First-principles data

Ru2CoCu (P-6m2), neutral cobalt-on-copper antisite defect, 36-atom cell, chemical potentials of the pure elements by r²SCAN (remark: doubtful) => formation energy E_f 0.07 eV
La2IrAu3Ga4 (P-4m2), neutral gold-on-gallium antisite defect (site 2 of 3), 30-atom cell, chemical potentials of the pure elements by PET-OMat-S (machine-learned potential) => formation energy E_f 0.34 eV
TiSiC2 (P-4m2), neutral carbon vacancy defect (next to 2 Si and 2 Ti), 32-atom cell, chemical potentials of the pure elements by vdW-DF-cx (remark: doubtful: it includes the strain energy of another functional's geometry) => formation energy E_f 1.49 eV
Sc4InAl2N7 (Cm), neutral nitrogen vacancy defect (site 3 of 7), 42-atom cell, chemical potentials of the pure elements by r²SCAN => formation energy E_f 4.37 eV
BaPtIn3 (P4/nmm), neutral indium self-interstitial, 30-atom cell, chemical potentials of the pure elements by r²SCAN => formation energy E_f 1.11 eV
Na3LuCl6 (R-3), neutral chlorine self-interstitial, 30-atom cell, chemical potentials of the pure elements by vdW-DF-C09 (remark: doubtful: it includes the strain energy of another functional's geometry) => formation energy E_f 0.13 eV
Cs2MgI4 (I4/mmm), neutral magnesium vacancy defect, 35-atom cell, chemical potentials of the pure elements by r²SCAN => formation energy E_f 5.06 eV
Sr3ZnN (Pm-3m), neutral N vacancy, 35-atom cell, from the pure elements by SOGGA (remark: doubtful: it includes the strain energy of another functional's geometry) => formation energy E_f 0.99 eV
ordered GaAs0.25Sb0.75 (P-4m2), neutral arsenic vacancy defect, 32-atom cell, chemical potentials of the pure elements by HSE06 (remark: doubtful: it includes the strain energy of another functional's geometry) => formation energy E_f 3.62 eV
CoPd2Ni2 (I4/mmm), neutral nickel-on-cobalt antisite defect, 25-atom cell, chemical potentials of the pure elements by r²SCAN => formation energy E_f 0.02 eV
Ti4SnTe8 (I-4m2), neutral Te-on-Ti antisite, 26-atom cell, from the pure elements by r²SCAN => formation energy E_f 3.17 eV
Cs2NbBr2I4 (I4/mmm), neutral cesium vacancy defect, 36-atom cell, chemical potentials of the pure elements by LDA (remark: doubtful: it includes the strain energy of another functional's geometry) => formation energy E_f 3.49 eV
Ba3ScTa2O9 (P-3m1), neutral Ta vacancy, 30-atom cell, from the pure elements by r²SCAN => formation energy E_f 12.41 eV
Ta6W5Al (C2/m), neutral Ta vacancy (next to 1 Al, 6 Ta and 7 W), 24-atom cell, from the pure elements by GGA-PBEsol => formation energy E_f 4.70 eV
Ga5Al2Sb7 (R3m), neutral gallium-on-antimony antisite defect (site 1 of 7), 42-atom cell, chemical potentials of the pure elements by r2SCAN+rVV10 (remark: doubtful) => formation energy E_f 1.31 eV
Rb2ZnAsH (P21/m), neutral hydrogen vacancy defect, 30-atom cell, chemical potentials of the pure elements by MACE-MPA-0 (machine-learned potential) => formation energy E_f 0.91 eV
Ba3LaAg4 (P4/mmm), neutral barium-on-lanthanum antisite defect, 32-atom cell, chemical potentials of the pure elements by HSE06 (remark: doubtful: it includes the strain energy of another functional's geometry) => formation energy E_f 0.27 eV
NiC2N2S2 (C2/m), neutral nitrogen vacancy defect, 42-atom cell, chemical potentials of the pure elements by vdW-DF (remark: doubtful: it includes the strain energy of another functional's geometry) => formation energy E_f 1.91 eV
α-NbO2 (I41/a), neutral Nb vacancy (site 1 of 2), 48-atom cell, Nb-rich by r²SCAN (remark: doubtful) => formation energy E_f 3.18 eV
Mo3S3I (R-3), neutral sulfur self-interstitial, 28-atom cell, chemical potentials of the pure elements by MACE-MPA-0 (machine-learned potential) => formation energy E_f 1.14 eV
Hf3GeO8 (P2/m), neutral oxygen vacancy defect (site 4 of 4), 24-atom cell, chemical potentials of the pure elements by vdW-DF-cx (remark: doubtful: it includes the strain energy of another functional's geometry) => formation energy E_f 7.23 eV
In2AlAs2Sb (P1), neutral indium vacancy defect (site 2 of 4), 24-atom cell, chemical potentials of the pure elements by r²SCAN (remark: doubtful) => formation energy E_f 2.73 eV
TiAgCuAl9 (P4mm), neutral aluminum vacancy defect (next to 8 Al, 2 Cu and 2 Ti), 24-atom cell, chemical potentials of the pure elements by HSE06 (remark: doubtful: it includes the strain energy of another functional's geometry) => formation energy E_f 1.23 eV
HgZn4Se2Te3 (Cm), neutral selenium vacancy defect (next to 1 Hg and 3 Zn), 30-atom cell, chemical potentials of the pure elements by optB88-vdW (remark: doubtful: it includes the strain energy of another functional's geometry) => formation energy E_f 1.18 eV
Sc3Zr5N8 (R-3m), neutral Sc vacancy, 32-atom cell, from the pure elements by HSE06 (remark: doubtful: it includes the strain energy of another functional's geometry) => formation energy E_f 4.03 eV
Zr3Ta4C7 (P1), neutral carbon self-interstitial, 42-atom cell, chemical potentials of the pure elements by HSE06 (remark: doubtful: it includes the strain energy of another functional's geometry) => formation energy E_f 4.07 eV
CdRhF6 (R-3), neutral oxygen interstitial, 32-atom cell, chemical potentials of the pure elements by HSE06 (remark: doubtful: it includes the strain energy of another functional's geometry) => formation energy E_f 2.11 eV
ScPd6Sn2 (P-62m), neutral oxygen interstitial, 27-atom cell, chemical potentials of the pure elements by r²SCAN => formation energy E_f -1.56 eV
K3Ag3Sb2 (R-3m), neutral Sb vacancy, 32-atom cell, from the pure elements by r²SCAN => formation energy E_f 2.76 eV
Rh (Fm-3m), neutral H interstitial, 27-atom cell, from the pure elements by r2SCAN+rVV10 (remark: doubtful: it includes the strain energy of another functional's geometry) => formation energy E_f 0.23 eV
Ba2RuH6 (Fm-3m), neutral oxygen interstitial, 36-atom cell, chemical potentials of the pure elements by MACE-MPA-0 (machine-learned potential) => formation energy E_f -2.83 eV
La6In2Al (P31m), neutral indium vacancy defect, 27-atom cell, chemical potentials of the pure elements by AM05 (remark: doubtful: it includes the strain energy of another functional's geometry) => formation energy E_f 1.80 eV